ZrFeSb in No. 216, (110) slab | DFT (r2SCAN) | work function: 4.01 eV
ScWN in No. 129, (001) slab | DFT (r2SCAN) | work function: 2.47 eV